Computed values

hydroxylated low-cristobalite SiO2(101) with 4.9 non-geminal silanols per nm², etch step (*CH2)SiF2(CH3) + HF(g) + H2O(g) → *CH3 + H2O(g) + SiF3(CH3)(g) (HF breaking the last Si-C back bond, with H2O as the proton's relay), 1.63 nm² cell by transition-state theory on RPBE//r²SCAN+rVV10 (remark: r2SCAN+rVV10 missed its lab check on barriers) => log10 of the kinetic constant in s⁻¹ for the adsorbed molecule passing over the barrier at 25 °C -24.5, log10 of the kinetic constant in s⁻¹ for the adsorbed molecule passing over the barrier at 250 °C -8.9, log10 of the kinetic constant in s⁻¹ for the adsorbed molecule passing over the barrier at 600 °C -0.6
(111) surface of germanium with one H atop every top-layer Ge atom, etch step I(g) → I (on its neighbour Ge), with the surface's Ge-Ge (the named bond) parted, which frees GeI3 (the first reaction of I• near the Ge-Ge back bond of (*Ge)GeI3), 1.25 nm² cell by transition-state theory on rev-vdW-DF2//r²SCAN+rVV10 (remark: r2SCAN+rVV10 missed its lab check on barriers; a barrierless path may exist; a lower path may exist; another bond may react more easily; semilocal DFT tends to lower or remove radicals' barriers) => log10 of the kinetic constant in s⁻¹ for the adsorbed molecule passing over the barrier at 25 °C 4.2, log10 of the kinetic constant in s⁻¹ for the adsorbed molecule passing over the barrier at 250 °C 7.8, log10 of the kinetic constant in s⁻¹ for the adsorbed molecule passing over the barrier at 600 °C 9.7
β-Si3N4(0001) surface with 6.0 NH2 groups and 6.0 NH groups per nm², etch step (*N)2(*NH)Si(CF3) + HCl(g) → (*N)2(*NH)SiCl + CHF3(g) (HCl replacing CF3), 1.50 nm² cell by transition-state theory on rev-vdW-DF2//r²SCAN+rVV10 (remark: r2SCAN+rVV10 missed its lab check on barriers; a higher saddle may lie on the way; a proton is already shared or passed in the adsorbed state) => log base 10 of the per-second reaction rate constant of the adsorbed species at 25 °C -31.4, log base 10 of the per-second reaction rate constant of the adsorbed species at 250 °C -11.9, log base 10 of the per-second reaction rate constant of the adsorbed species at 600 °C -1.5